MnTe2 in Fd-3m, No. 227 by r2SCAN → net magnetization 1.03 μ_B/atom
Pd4PtNi5 in C2/m by r2SCAN → net magnetization 0.58 μ_B/atom